First-principles data

r2SCAN+rVV10 predicts that orthorhombic MgZn$_{3}$Te$_{4}$ (magnesium zinc telluride) (Pmn2$_{1}$, #31) has a volume of 29.4 Å³ per atom. r2SCAN predicts that tetragonal Mg$_{2}$NCl (I$\bar{4}$2d, #122) has a density of 2.31 g/cm³, an energy above competing phases of 111 meV/atom and a cohesive energy of 3.65 eV/atom. r2SCAN predicts that rhombohedral RbSbTe$_{2}$ (R$\bar{3}$m, #166) has a density of 5.09 g/cm³, an energy above competing phases of 13 meV/atom and a cohesive energy of 2.57 eV/atom. r2SCAN predicts that cubic Ti$_{6}$Ni$_{8}$Be$_{15}$ intermetallic (Fm$\bar{3}$m, #225) has a formation energy of -0.41 eV per atom. r2SCAN gives orthorhombic Li$_{3}$Ga intermetallic (Pmma, #51) a magnetic moment of 0.00 μB per atom. r2SCAN+rVV10 gives monoclinic SnBr$_{4}$ (tin bromide) (P2$_{1}$/c, #14) a formation energy of -0.74 eV per atom. As measured, it has a formation enthalpy of -377.4 kJ/mol (298 K). rev-vdW-DF2 gives hexagonal YHF$_{2}$ (P6$_{3}$/mmc, #194) a formation energy of -2.83 eV per atom. r2SCAN+U+rVV10 fit to orders, mean field predicts that tetragonal Cu$_{2}$CoI$_{4}$ (copper cobalt iodide) (P$\bar{4}$2m, #111) (transition: Néel) has a mean-field Néel temperature by the fit to orders of 17 K.